First-principles data

reaction N₂H₂(g) → N₂H(g) + H(g), parent molecule: diazene | B2GP-PLYP-D3(BJ)//ωB97X-D3(BJ) (remark: not checked against measurements) | bond dissociation energy D_0 2.53 eV